Simulation summary

When RhSb2 (space group Pnnm, #58) is calculated with DFT (r2SCAN), the 4d-projected electron count per Rh site in the occupied bands is 8.4, the mean energy of the filled rhodium 4d states measured from the Fermi level is -2.83 eV, the 5s-projected electron count per Sb site in the occupied bands is 1.7, the mean energy of the filled antimony 5s states measured from the Fermi level is -9.47 eV, the 5p-projected electron count per Sb site in the occupied bands is 3.2 and the mean energy of the filled antimony 5p states measured from the Fermi level is -3.24 eV. We ran DFT (r2SCAN) on MnRh2Se4 (space group Fd-3m, #227) and found that its 3d-projected electron count per Mn site in the occupied bands is 5.3, its normalized first moment of the occupied Mn 3d projected density of states about the VBM is -3.02 eV, its 4d-projected electron count per Rh site in the occupied bands is 8.0, its normalized first moment of the occupied Rh 4d projected density of states about the VBM is -2.33 eV, its 4p-projected electron count per Se site in the occupied bands is 4.5 and its normalized first moment of the occupied Se 4p projected density of states about the VBM is -3.35 eV. We ran DFT (r2SCAN) on Mg2Pt2Ge (space group C2/c, #15) and found that its 5d-projected electron count per Pt site in the occupied bands is 9.2, its mean energy of the filled platinum 5d states measured from the Fermi level is -3.88 eV, its 4s-projected electron count per Ge site in the occupied bands is 1.6, its mean energy of the filled germanium 4s states measured from the Fermi level is -9.17 eV, its 4p-projected electron count per Ge site in the occupied bands is 3.3 and its mean energy of the filled germanium 4p states measured from the Fermi level is -4.13 eV. We ran r2SCAN+U on Li4NiMn3(PO4)4 (space group Pm) and found that its 3d-projected electron count per Ni site in the occupied bands is 8.2, its normalized first moment of the occupied Ni 3d projected density of states about the VBM is -3.49 eV, its 3d-projected electron count per Mn site in the occupied bands is 5.2, its normalized first moment of the occupied Mn 3d projected density of states about the VBM is -2.11 eV, its 3p-projected electron count per P site in the occupied bands is 1.1 and its normalized first moment of the occupied P 3p projected density of states about the VBM is -6.46 eV. We ran r2SCAN+rVV10 on Au(SeO3)Cl (space group P-1, #2) and found that its 2p-projected electron count per O site in the occupied bands is 4.8 and its normalized first moment of the occupied O 2p projected density of states about the VBM is -3.20 eV. When Ag2Mo3O9(SeO3) (space group P21/c, #14) is calculated with DFT (r2SCAN), the 2p-projected electron count per O site in the occupied bands is 4.7 and the normalized first moment of the occupied O 2p projected density of states about the VBM is -3.76 eV. When Ti3AuC (space group P21/m) is calculated with DFT (r2SCAN), the 3d-projected electron count per Ti site in the occupied bands is 2.9, the mean energy of the filled titanium 3d states measured from the Fermi level is -1.94 eV, the 5d-projected electron count per Au site in the occupied bands is 9.5, the mean energy of the filled gold 5d states measured from the Fermi level is -5.26 eV, the 2p-projected electron count per C site in the occupied bands is 3.4 and the mean energy of the filled carbon 2p states measured from the Fermi level is -3.59 eV. We ran DFT (r2SCAN) on BaInGa2Ge (space group Imm2, #44) and found that its 4s-projected electron count per Ga site in the occupied bands is 1.2, its mean energy of the filled gallium 4s states measured from the Fermi level is -6.40 eV, its 4p-projected electron count per Ga site in the occupied bands is 2.2, its mean energy of the filled gallium 4p states measured from the Fermi level is -3.50 eV, its 4s-projected electron count per Ge site in the occupied bands is 1.4 and its mean energy of the filled germanium 4s states measured from the Fermi level is -8.85 eV. We ran DFT (r2SCAN) on Hf3Pd4As4 (space group Pm, #6) and found that its 5d-projected electron count per Hf site in the occupied bands is 3.0, its mean energy of the filled hafnium 5d states measured from the Fermi level is -3.27 eV, its 4d-projected electron count per Pd site in the occupied bands is 9.2, its mean energy of the filled palladium 4d states measured from the Fermi level is -3.78 eV, its 4s-projected electron count per As site in the occupied bands is 1.5 and its mean energy of the filled arsenic 4s states measured from the Fermi level is -12.12 eV. We ran DFT (r2SCAN) on Na2GaRhO4 (space group P2/m, #10) and found that its 2p-projected electron count per O site in the occupied bands is 5.0 and its normalized first moment of the occupied O 2p projected density of states about the VBM is -3.89 eV. When TlCu(SO4)(OH) (space group P21/m, #11) is calculated with r2SCAN+U+rVV10, the 1s-projected electron count per H site in the occupied bands is 0.3, the normalized first moment of the occupied H 1s projected density of states about the VBM is -6.31 eV, the 3p-projected electron count per S site in the occupied bands is 1.2, the normalized first moment of the occupied S 3p projected density of states about the VBM is -6.39 eV, the 2p-projected electron count per O site in the occupied bands is 4.9 and the normalized first moment of the occupied O 2p projected density of states about the VBM is -3.35 eV. When ZnCo2F6 (space group P-31m, #162) is calculated with r2SCAN+U, the 3d-projected electron count per Zn site in the occupied bands is 10, the normalized first moment of the occupied Zn 3d projected density of states about the VBM is -4.16 eV, the 3d-projected electron count per Co site in the occupied bands is 7.1, the normalized first moment of the occupied Co 3d projected density of states about the VBM is -2.21 eV, the 2p-projected electron count per F site in the occupied bands is 5.7 and the normalized first moment of the occupied F 2p projected density of states about the VBM is -4.10 eV. When CaMg2PtAl3Ge2 (space group Amm2) is calculated with DFT (r2SCAN), the 4p-projected electron count per Ge site in the occupied bands is 3.7 and the mean energy of the filled germanium 4p states measured from the Fermi level is -2.59 eV. We ran r2SCAN+rVV10 on BaLa4Se5 (space group C2/m, #12) and found that its 5p-projected electron count per Ba site in the occupied bands is 6.0, its mean energy of the filled barium 5p states measured from the Fermi level is -14.14 eV, its 5d-projected electron count per La site in the occupied bands is 2.1, its 4f-projected electron count per La site in the occupied bands is 0.2, its mean energy of the filled lanthanum 4f states measured from the Fermi level is -2.39 eV and its 4p-projected electron count per Se site in the occupied bands is 4.6. We ran DFT (r2SCAN) on HfZr2Sb2 (space group P4/mbm) and found that its 5d-projected electron count per Hf site in the occupied bands is 3.1, its mean energy of the filled hafnium 5d states measured from the Fermi level is -2.01 eV, its 4d-projected electron count per Zr site in the occupied bands is 3.3, its mean energy of the filled zirconium 4d states measured from the Fermi level is -2.41 eV, its 5s-projected electron count per Sb site in the occupied bands is 1.4 and its mean energy of the filled antimony 5s states measured from the Fermi level is -10.70 eV. We ran DFT (r2SCAN) on HfTi2Pd4As4 (space group Pm) and found that its 5d-projected electron count per Hf site in the occupied bands is 3.1, its mean energy of the filled hafnium 5d states measured from the Fermi level is -3.18 eV, its 3d-projected electron count per Ti site in the occupied bands is 2.9, its mean energy of the filled titanium 3d states measured from the Fermi level is -2.26 eV, its 4d-projected electron count per Pd site in the occupied bands is 9.2 and its mean energy of the filled palladium 4d states measured from the Fermi level is -3.76 eV.